an unsupported (101) nanosheet comprising 6 cationic layers of t-HfO2 (P42/nmc) (planes indexed in a 3.6 Å × 3.6 Å × 5.2 Å cell, no surface passivation, 1 substitutional Be (Hf site, 2nd cation layer) and 1 vacant O site per 45 Å² cell) was studied in PBEsol on r²SCAN+rVV10 geometries (remark: not checked against measurements; the doped film is only metastable), where its solution energy (taking up wurtzite BeO and giving off monoclinic HfO2) equals 1.329 eV per Be and its change on doping in the vacuum-level step (face near the dopants minus far face) equals -0.80 eV.